Compound & Symmetry & Theory & Calculated bandgap energy [eV] & experimental value \\
\hline
V2AgF12 & No. 2 & r²SCAN+rVV10 & 1.28 & - \\
ZnMg31O32 & No. 221 & DFT-r2SCAN & 5.35 & - \\
silver niobate (AgNbO3) & No. 63 & DFT-r2SCAN & 1.41 & AgNbO3 (phase not stated): band gap 2.86 eV \\
Cu2La2O2TeSe & No. 99 & DFT-r2SCAN & 1.62 & - \\